Calculated properties

Within optB88-vdW, the (100) surface of orthorhombic BaAu (#62) (thickness t = 16.5 Å) (remark: doubtful: it includes the strain energy of another functional's geometry) is found to have a surface energy of 0.67 J m-2. Within HSE, the (001) surface of monoclinic Rh2AsSb (#14) (thickness t = 8.7 Å) (remark: doubtful: it includes the strain energy of another functional's geometry) is found to have a surface energy of 1.58 J m-2. Within GGA-PBEsol, the (001) surface of tetragonal Sr4Ag (#87) (thickness t = 8.1 Å) is found to have a surface energy of 0.51 J m-2. The (111) surface of cubic lithium hexahydridoplatinate(IV) (#225) (thickness t = 3.8 Å) was studied in WC (remark: doubtful: it includes the strain energy of another functional's geometry), where its surface energy equals 0.22 J m-2. Within r²SCAN, the (001) surface of monoclinic PtAgO2 (#10) (thickness t = 8.4 Å) is found to have a surface energy of 0.64 J m-2. Within r2SCAN+rVV10, the (11-20) surface of rhombohedral Al5P3AsSb (#160) (thickness t = 4.0 Å) (remark: doubtful: it includes the strain energy of another functional's geometry) is found to have a surface energy of 0.76 J m-2. The (100) surface of tetragonal IrPtNi2Al4 (#107) (thickness t = 10.1 Å) was studied in r²SCAN, where its surface energy equals 1.67 J m-2. Within HSE, the (100) surface of Zr3Al2 (P42/mnm) (3.8 Å film) (remark: doubtful: it includes the strain energy of another functional's geometry) is found to have a surface energy of 2.07 J m-2. The (10-11) surface of Cu2Ni3Ge2 (R-3m) (10.1 Å film) was studied in r2SCAN+rVV10, where its surface energy equals 2.16 J m-2. The (110) surface of tetragonal InAl5 (#123) (thickness t = 8.3 Å) was studied in SevenNet-0 (machine-learned potential), where its surface energy equals 0.49 J m-2. The (11-20) surface of hexagonal VMo2CrN4 (#187) (thickness t = 6.9 Å) was studied in r2SCAN+rVV10, where its surface energy equals 3.20 J m-2. Within r2SCAN+rVV10, the (100) surface of monoclinic Ni3Cu4 (#12) (thickness t = 10.8 Å) is found to have a surface energy of 2.53 J m-2. The (100) surface of V3B2 (P4/mbm) (11.4 Å film) was studied in r²SCAN, where its surface energy equals 4.16 J m-2. Within BEEF-vdW, the (110) surface of cubic CrIrAl2 (#225) (thickness t = 6.4 Å) (remark: doubtful: it includes the strain energy of another functional's geometry) is found to have a surface energy of 1.82 J m-2. Within PET-OMAD-S (machine-learned potential), the (11-20) surface of rhombohedral Sr2AsI (#166) (thickness t = 13.7 Å) is found to have a surface energy of 0.61 J m-2. Within GGA-PBEsol, the (100) surface of monoclinic Mg2Pd2In3 (#12) (thickness t = 9.1 Å) is found to have a surface energy of 0.99 J m-2. The (11-20) surface of rhombohedral CdZn4Se4Te (#160) (thickness t = 8.2 Å) was studied in HISS+SOC (remark: doubtful: it includes the strain energy of another functional's geometry), where its surface energy equals 0.27 J m-2. Within GGA-PBEsol, the (100) surface of SrAuIn (Pnma) (7.7 Å film) is found to have a surface energy of 0.86 J m-2. Within r2SCAN+SOC, the (110) surface of tetragonal Y2PtIn (#123) (thickness t = 7.5 Å) is found to have a surface energy of 1.03 J m-2. The (11-20) surface of rhombohedral AuBi2Te (#166) (thickness t = 4.2 Å) was studied in PET-OMat-S (machine-learned potential), where its surface energy equals 0.22 J m-2. The (001) surface of orthorhombic Nb6WMo5 (#71) (thickness t = 20.3 Å) was studied in GGA-PBEsol, where its surface energy equals 2.84 J m-2. The (010) surface of monoclinic MnZnF4 (#14) (thickness t = 7.2 Å) was studied in MACE-MPA-0 (machine-learned potential) (remark: not the ground state), where its surface energy equals 0.46 J m-2. Within PET-OMat-S (machine-learned potential), the (110) surface of tetragonal TiNbMoAl (#99) (thickness t = 4.6 Å) is found to have a surface energy of 2.02 J m-2. Within WC, the (110) surface of tetragonal AuO (#88) (thickness t = 4.8 Å) (remark: doubtful: it includes the strain energy of another functional's geometry) is found to have a surface energy of 1.01 J m-2.